Computed values

Sr2ZrTaO6 (Fm-3m, No. 225), ε = -1.5% along [110], all other strain components zero
functional: LDA
density of electronic states g(E) within roughly 0.2 eV on either side of the Fermi level: 0.186 states/eV per atom

Hf5C4Se (R-3m)
functional: HSE06
density of electronic states g(E) within roughly 0.2 eV on either side of the Fermi level: 0.373 states/eV per atom

CsLiIrCl6 (P312, No. 149)
functional: LDA
density of electronic states g(E) within roughly 0.2 eV on either side of the Fermi level: 0.848 states/eV per atom
spin polarisation of the electronic states near the Fermi level: -51.83 %
maximum spin magnetic moment on a single atom: 0.494 μ_B

Rb2NbBr2I4 (C2/m), +1.5% uniaxial strain along [100]
functional: vdW-DF-cx
density of electronic states g(E) within roughly 0.2 eV on either side of the Fermi level: 0.992 states/eV per atom

AuCd-type MoPt, ε = +1% along [100], all other strain components zero
functional: revTPSS
density of electronic states g(E) within roughly 0.2 eV on either side of the Fermi level: 0.730 states/eV per atom
mean magnitude of the group velocity on the Fermi surface: 3.741 10⁵ m/s

ordered Sc2P0.5As0.5Bi (P2/m, No. 10), -2% (010) biaxial strain
functional: r2SCAN
density of electronic states g(E) within roughly 0.2 eV on either side of the Fermi level: 0.202 states/eV per atom
E_strain: 9.510 meV per atom
average in-plane stress (tensile positive): -3.309 GPa

Nb2MnFeIr2Al2 (P-4m2, No. 115), +1.5% (001) biaxial strain
functional: LDA
density of electronic states g(E) within roughly 0.2 eV on either side of the Fermi level: 0.335 states/eV per atom
spin polarisation of the electronic states near the Fermi level: 58.85 %
maximum spin magnetic moment on a single atom: 1.040 μ_B
E_strain: 6.396 meV per atom
average in-plane stress (tensile positive): 4.839 GPa

Ni3Ga (I4/mmm, No. 139)
functional: AM05
density of electronic states g(E) within roughly 0.2 eV on either side of the Fermi level: 1.288 states/eV per atom
mean magnitude of the group velocity on the Fermi surface: 1.830 10⁵ m/s

Ti5RuFe4 (P4/mmm, No. 123)
functional: r2SCAN
density of electronic states g(E) within roughly 0.2 eV on either side of the Fermi level: 0.202 states/eV per atom

VCu3 (P63/mmc, No. 194), at the lattice parameters of VPd3
functional: r2SCAN
density of electronic states g(E) within roughly 0.2 eV on either side of the Fermi level: 0.879 states/eV per atom
spin polarisation of the electronic states near the Fermi level: 45.44 %
Hill-averaged shear modulus G_H: 28.25 GPa
Hill Young's modulus E_H: 73.34 GPa
elastic stiffness c11: 98.47 GPa
elastic stiffness c12: 57.78 GPa

L12 FePt3 (Pm-3m), at 5 GPa
functional: r2SCAN
remark: not the ground state
density of electronic states g(E) within roughly 0.2 eV on either side of the Fermi level: 0.752 states/eV per atom
mean magnitude of the group velocity on the Fermi surface: 4.242 10⁵ m/s
spin polarisation of the electronic states near the Fermi level: -26.47 %
maximum spin magnetic moment on a single atom: 3.488 μ_B
experiment: FePt3 (Cu3Au type, Pm-3m) at ambient pressure: ordered moment 3.3 μB (for Fe, 0 K, saturation moment)

palladium monotelluride (Fm-3m, No. 225), +1% (001) biaxial strain
functional: r2SCAN
density of electronic states g(E) within roughly 0.2 eV on either side of the Fermi level: 0.586 states/eV per atom
mean magnitude of the group velocity on the Fermi surface: 9.859 10⁵ m/s
E_strain: 3.021 meV per atom
average in-plane stress (tensile positive): 2.185 GPa

Fe6NO (R-3, No. 148)
functional: LDA
density of electronic states g(E) within roughly 0.2 eV on either side of the Fermi level: 1.010 states/eV per atom
spin polarisation of the electronic states near the Fermi level: -22.91 %
maximum spin magnetic moment on a single atom: 2.600 μ_B

CeNiAl (P-62m, No. 189), at the lattice parameters of CeNiCd
functional: r2SCAN
remark: doubtful: the average over energy may be far from the value at the Fermi level itself, and can even change the other way
density of electronic states g(E) within roughly 0.2 eV on either side of the Fermi level: 1.857 states/eV per atom

ZrTa3Si3Ge (Pm)
functional: HSEsol
density of electronic states g(E) within roughly 0.2 eV on either side of the Fermi level: 0.386 states/eV per atom

Ag5Al (Cmmm), on the lattice of Pt5Al
functional: MS-B86bl
density of electronic states g(E) within roughly 0.2 eV on either side of the Fermi level: 0.275 states/eV per atom

Mg2Sc6O (Fm-3m, No. 225), -4.5% biaxial strain parallel to (110), zero out-of-plane strain
functional: PBEsol
density of electronic states g(E) within roughly 0.2 eV on either side of the Fermi level: 1.034 states/eV per atom
E_strain: 46.80 meV per atom
average in-plane stress (tensile positive): -9.032 GPa

Co3CuInBi (P3m1, No. 156)
functional: WC
density of electronic states g(E) within roughly 0.2 eV on either side of the Fermi level: 0.816 states/eV per atom
spin polarisation of the electronic states near the Fermi level: 4.82 %
maximum spin magnetic moment on a single atom: 0.595 μ_B

Ag3Cu3Sn2 (R3m, No. 160), under 6 GPa pressure
functional: SCAN
density of electronic states g(E) within roughly 0.2 eV on either side of the Fermi level: 0.207 states/eV per atom

trinickel carbide (P6322, No. 182), +1.5% (10-10) biaxial strain
functional: PBEsol
density of electronic states g(E) within roughly 0.2 eV on either side of the Fermi level: 0.651 states/eV per atom
E_strain: 3.889 meV per atom
average in-plane stress (tensile positive): 4.412 GPa

Co2WGe3 (P-4m2, No. 115)
functional: SCAN
density of electronic states g(E) within roughly 0.2 eV on either side of the Fermi level: 0.191 states/eV per atom

Mn3CuAl4 (Pmmm, No. 47), +2.4% biaxial strain parallel to (001), zero out-of-plane strain
functional: r2SCAN
density of electronic states g(E) within roughly 0.2 eV on either side of the Fermi level: 0.523 states/eV per atom
spin polarisation of the electronic states near the Fermi level: -36.09 %
maximum spin magnetic moment on a single atom: 3.029 μ_B

AuAl8 (I4/mmm), +1.5% biaxial strain in the (100) plane
functional: HSE06
density of electronic states g(E) within roughly 0.2 eV on either side of the Fermi level: 0.276 states/eV per atom

Ti5Rh4Pt (P4/mmm)
functional: optB88-vdW
density of electronic states g(E) within roughly 0.2 eV on either side of the Fermi level: 1.202 states/eV per atom

PdAu2CuIn2 (P3m1)
functional: LDA
density of electronic states g(E) within roughly 0.2 eV on either side of the Fermi level: 0.259 states/eV per atom

HfZr2S2Te4 (Cm), +2.4% biaxial strain in the (001) plane
functional: rev-vdW-DF2
density of electronic states g(E) within roughly 0.2 eV on either side of the Fermi level: 0.210 states/eV per atom
E_strain: 8.490 meV per atom
average in-plane stress (tensile positive): 2.066 GPa

Ga8Pb (I4/mmm, No. 139)
functional: LDA
remark: doubtful
density of electronic states g(E) within roughly 0.2 eV on either side of the Fermi level: 0.399 states/eV per atom

ordered FePd2Se0.5S1.5 (Cm, No. 8)
functional: r2SCAN+rVV10
density of electronic states g(E) within roughly 0.2 eV on either side of the Fermi level: 0.493 states/eV per atom

Nb2Cr3Ru (R-3m)
functional: MS0
density of electronic states g(E) within roughly 0.2 eV on either side of the Fermi level: 1.311 states/eV per atom

CaYCu2Ga4 (Amm2, No. 38)
functional: r2SCAN
density of electronic states g(E) within roughly 0.2 eV on either side of the Fermi level: 0.272 states/eV per atom

AuCu (Pm-3m, No. 221), at the lattice parameters of PdCu
functional: r2SCAN
density of electronic states g(E) within roughly 0.2 eV on either side of the Fermi level: 0.269 states/eV per atom
mean magnitude of the group velocity on the Fermi surface: 11.90 10⁵ m/s
Hill-averaged shear modulus G_H: 37.71 GPa
Hill Young's modulus E_H: 107.7 GPa
elastic stiffness c11: 254.2 GPa
elastic stiffness c12: 250.1 GPa
experiment: unstrained AuCu (fcc, Fm-3m): Young's modulus 102.97 GPa (polycrystal)

Co3CuAl4 (P2/m, No. 10)
functional: PBEsol
density of electronic states g(E) within roughly 0.2 eV on either side of the Fermi level: 0.555 states/eV per atom